a-In–Ga–Zn–O with cation ratio In:Ga:Zn = 1:1:2, Zn atom (bonded to 4 O; 3.69 Å from the defect) at an O vacancy holding one H (charge -1; as H on metal; the missing O was bonded to 2 In and 2 Zn; nearest metals Zn at 1.6 Å, In at 1.9 Å, Zn at 2.3 Å, In at 2.8 Å and Zn at 3.5 Å) by r2SCAN (remark: such values missed their lab check; a learned potential made the glass; metals trap two of the electrons, and in HSE06 such forms are almost never as stable as charge +1) => quadrupole coupling C_Q of ⁶⁷Zn 15.2 MHz, field-gradient asymmetry η 0.26
non-crystalline Si3N4 with 4.3 surface NH2 and 4.3 surface NH per square nanometer, reaction N-H* + TiI4 → N-TiI3* + HI, 1.16 nm² cell, gas at 10 Pa by transition-state theory on rev-vdW-DF2//r2SCAN+rVV10 (remark: not checked against measurements; its edge-sharing tetrahedra may be unusually reactive; one patch of a glass that a learned potential made; other bonds change too; the adsorbed by-product has given its proton to another atom; the slab has a lower form) => Arrhenius activation energy of desorption of the gaseous product (250 °C) 0.75 eV, log10 of the rate constant of desorption of the gaseous product in s⁻¹ (250 °C) 8.6
aqueous cleavage of the P-O bond of PO(OH)2-OSi(OH)3 (a cluster model of phosphosilicate glass) by HF with H3O⁺, 3 further explicit waters, etchant at 1 mol/L, its parts already together, associative path by PBE0-D3(BJ)/SMD//B3LYP-D4 (remark: this method missed its lab check; the change with temperature is unreliable) => log10 of the Eyring rate per bond in s⁻¹ (80 °C, 1 mol/L of preassociated etchant) -2.8
Cu1 Lu1 Sn1 (P6_3/mmc), r2SCAN structure by LAK + Boltzmann transport with a constant mean free path (remark: not checked against measurements) => transverse orbital magnetoresistance Δρ/ρ (averaged over three axes, with field times mean free path at 100 T nm) 1.2 %, transverse orbital magnetoresistance Δρ/ρ (averaged over three axes, with field times mean free path at 1000 T nm) 43 %, longitudinal orbital magnetoresistance Δρ/ρ (averaged over three axes, with field times mean free path at 100 T nm) 0.32 %, longitudinal orbital magnetoresistance Δρ/ρ (averaged over three axes, with field times mean free path at 1000 T nm) 7.1 %
gas-phase ion-pair formation e⁻ + Mo(CO)5(CNMe) → Mo(CO)4(CNMe)⁻ + CO⁺ + e⁻, CNMe: methyl isocyanide by ωB97M-V//ωB97X-D3(BJ) (remark: not checked against measurements) => thermochemical threshold energy at 0 K 14.51 eV
non-crystalline In2O3, In atom (with a share of the trapped electrons; neighbours O at 2.10, 2.12, 2.18 and 2.30 Å; nearest metal In at 2.87 Å; 5.38 Å from the defect) at interstitial H (charge -1; as a hydroxyl; nearest metals In at 2.6 Å, In at 2.7 Å, In at 3.0 Å, In at 3.1 Å and In at 3.2 Å) by r2SCAN (remark: such values missed their lab check, which had only other elements; a learned potential made the glass; it may ionize in a larger cell; metals trap two of the electrons, and in HSE06 such forms are almost never as stable as charge +1; includes a lasting rearrangement of the glass; the sign means little, as η is near 1) => quadrupole coupling C_Q of ¹¹⁵In -195 MHz, field-gradient asymmetry η 0.70
Ta (Im-3m), in shear on (001) along [100], other stresses relaxed by PBEsol => true shear stress (at 1.4% shear strain) 1.09 GPa, true shear stress (at 3.5% shear strain) 2.57 GPa, true shear stress (at 7% shear strain) 4.83 GPa, true shear stress (at 10.5% shear strain) 6.35 GPa, true shear stress (at 14% shear strain) 8.86 GPa, true shear stress (at 17.5% shear strain) 11.5 GPa
H loss from cyclo[CH(SiH3)CHCHCHCH]* to the surface, giving cyclo[CH(SiH2)CHCHCHCH]* + H*, on Co/Si-terminated CoSi2(110) by harmonic transition-state theory on rev-vdW-DF2 (remark: this method missed its lab check on barriers; it probably has a faster way to split; DFT didn't follow the whole path) => log10 of the forward rate constant in s⁻¹ (200 °C) 10.3, log10 of the forward rate constant in s⁻¹ (300 °C) 10.7, log10 of the forward rate constant in s⁻¹ (400 °C) 10.9, log10 of the backward rate constant in s⁻¹ (300 °C, per site at unit coverages) 5.4, log10 of the reaction probability per collision from the gas (300 °C) 0.0
monoclinic P21/c ZrO2 co-doped with Y (6.25%) and Ta (6.25%) on the cation sublattice, stress-free, one quasi-random Zr28Y2Ta2O64 cell by r2SCAN+rVV10 => mean Bader charge of Y 2.24 e, mean Bader charge of Zr 2.68 e, mean Bader charge of Ta 3.04 e, mean Bader charge of O -1.34 e
a shorted capacitor of tetragonal (P4mm) KNbO3 (001) between Ag(001) electrodes, 17 cation planes thick, ending in KO, fcc Ag strained to fit the film, abrupt single-domain model by PBEsol on r2SCAN+rVV10 geometries (remark: not checked against measurements; sensitive to the k-mesh; carriers spilled into the film in r2SCAN+rVV10, so barriers and fields reflect a pinned band edge, not the interface) => out-of-plane electric field in the film (negative if it opposes the polarization) -2.0 MV/cm
surface reaction HCOO_ads → CO2_ads + H_ads on Rh(111) with 11.9 × 10¹⁴ cm⁻² of preadsorbed F, 1.01 nm² cell by harmonic transition-state theory on RPBE//rev-vdW-DF2 (remark: the barrier may be too high, as the path starts above the reactants' lowest state; the saddle is mainly another motion than the bond's breaking) => log10 of the forward rate constant in s⁻¹ (200 °C) 5.8, log10 of the forward rate constant in s⁻¹ (300 °C) 7.2, log10 of the forward rate constant in s⁻¹ (400 °C) 8.1, log10 of the backward rate constant in s⁻¹ (300 °C, per site at unit coverages) -3.1
SiH3I on MnP-type RhSi(011), Si-terminated, in the b < a < c axis setting by detailed balance with unit sticking on rev-vdW-DF2 (remark: this method missed its lab check on binding energies; a pose with a barely broken bond is lower; some starts fell apart, so it may be short-lived) => log10 of the desorption rate constant in s⁻¹ (200 °C) 8.3, log10 of the desorption rate constant in s⁻¹ (300 °C) 9.8, log10 of the desorption rate constant in s⁻¹ (400 °C) 10.8